Calculated properties

crystal; symmetry; case; functional; remark; result
HfPtSi₂; #26; (010) surface, 6.8 Å film; optB88-vdW; -; electronic density of states near the Fermi level (within about 0.2 eV) 0.711 states/eV per atom
rhombohedral Sb; R-3m; -; DFT-PBE; doubtful; electronic density of states near the Fermi level (within about 0.2 eV) 0.064 states/eV per atom
AgInSe₂; #129; (100) surface, 3.9 Å film; WC; -; electronic density of states near the Fermi level (within about 0.2 eV) 0.212 states/eV per atom
C54 TiSi₂; -; (010) surface, 10.2 Å film; optB86b-vdW; -; electronic density of states near the Fermi level (within about 0.2 eV) 0.528 states/eV per atom
delta-WN; #187; -; DFT-PBEsol; -; "electronic density of states near the Fermi level (within about 0.2 eV) 0.524 states/eV per atom; ⟨vF⟩ 6.976 10⁵ m/s"
β-NiH; -; (001) surface, 5.5 Å film; DFT-PBEsol; doubtful; electronic density of states near the Fermi level (within about 0.2 eV) 0.590 states/eV per atom
Ta₂NbGe₆; #21; -; DFT-PBE; -; electronic density of states near the Fermi level (within about 0.2 eV) 0.392 states/eV per atom
D0a NbNi₃; -; (100) surface, 4.2 Å film; DFT (r2SCAN); -; electronic density of states near the Fermi level (within about 0.2 eV) 0.873 states/eV per atom
Hf₆Al₂CN; #12; (110) surface, 9.5 Å film; revPBE; -; electronic density of states near the Fermi level (within about 0.2 eV) 0.820 states/eV per atom
bct In; -; -; DFT-PBEsol; -; "electronic density of states near the Fermi level (within about 0.2 eV) 0.458 states/eV per atom; ⟨vF⟩ 14.49 10⁵ m/s"
LiPd₂Sn; #225; (110) surface, 6.6 Å film; DFT (r2SCAN); -; electronic density of states near the Fermi level (within about 0.2 eV) 0.412 states/eV per atom
Ti4CS; I-4m2; (100) surface, 6.7 Å film; DFT-PBE; -; electronic density of states near the Fermi level (within about 0.2 eV) 0.832 states/eV per atom